Computed values

rSCAN gives Mg2Hg4Se5S in Cm (remark: doubtful: it includes the strain energy of another functional's geometry) a ΔE_mix vs. Imm2 MgHg2S3 and Imm2 MgHg2Se3 of -2.947 meV/atom.